Calculated properties

At the r²SCAN level, Au2PdInSb in P3m1, No. 156 shows a density of states within about 0.2 eV of the Fermi level of 0.404 states/eV per atom, a Drude plasma energy (mean over directions) of 5.731 eV, a Drude plasma energy (in the basal plane) of 6.184 eV, a Drude plasma energy (along c) of 4.696 eV, a resistivity times mean free path, ρλ (mean over directions) of 13.28 10⁻¹⁶ Ω m² and a resistivity times mean free path, ρλ (in the basal plane) of 11.86 10⁻¹⁶ Ω m².